H-covered Si(001)-2×1, strained by +3.0% in its plane, reaction Ge2H6(g) + H* → GeH3* + GeH4(g) (exchange with a surface group; the molecule's Ge atom gives one of its own H atoms to the leaving group, and takes the surface's) at a surface Si atom, A = 2.51 nm² per surface cell
functional: transition-state theory on ωB97M-V//r2SCAN+rVV10
remark: not checked against measurements
log10 of the rate constant in s⁻¹ from the adsorbed state at 800 °C: 5.3
log10 of the rate constant in s⁻¹ from the adsorbed state at 1000 °C: 6.7